First-principles data

Calculations on Si substituting for Co at the coincidence interface of B20 CoSi(001) with Ta-terminated WC-type TaN(0001) (one antisite atom per 1.54 nm², matched at 8:21 surface cells, rotated by 0°, TaN strained by -0.5% and -1.5%) with r2SCAN (remark: this method missed its lab check; an idealized interface, with no sites tried inside the TaN; r2SCAN probably overstates its magnetism; the host has moments that may be an artifact; the interface was relaxed in a higher electronic state; the conductor would break within itself first) yield a Rice–Wang change in the work of separation per antisite atom on the TaN fracture surface (negative if embrittling) of -1.00 eV.